Simulation summary

AlInZn₃O₆ in R3m, No. 160 by r2SCAN meta-GGA => mh* (harmonic average over directions) 0.962 m0
ordered Si₀.₅Ge₀.₅ in P3m1, No. 156, shear strain of +1.5% between the [11̄00] and [0001] directions by rSCAN => mh* (harmonic average over directions) 0.163 m0
ordered Sr₀.₅Ca₀.₅TiO₃ in I4̄2m, No. 121, under biaxial strain of -4.5% in the (001) plane, other dimensions fixed by DFT (PBEsol) => mh* (harmonic average over directions) 0.796 m0, E(ε) − E(0) 65.13 meV/atom, ⟨σ∥⟩ (tension positive) -22.34 GPa
ordered Ba₀.₅Ca₀.₅TiO₃ in I4̄2m, No. 121, lattice parameters set to SrCaTi₂O₆ values by DFT (PBE) (remark: doubtful) => mh* (harmonic average over directions) 1.173 m0
CaPbHf2O6 in P4/mmm by DFT (PBE) (remark: doubtful) => mh* (harmonic average over directions) 1.932 m0
ordered Hf₀.₇₅Zr₀.₂₅O₂ in Pmm2, No. 25, under biaxial strain of +1.6% in the (100) plane, other dimensions fixed by DFT (PBEsol) (remark: doubtful) => mh* (harmonic average over directions) 1.211 m0
SeBr in Aea2, at 6 GPa by r2SCAN meta-GGA => mh* (harmonic average over directions) 0.522 m0
BaSrF2Cl2 in Imma by PBE+D3(BJ) => mh* (harmonic average over directions) 1.750 m0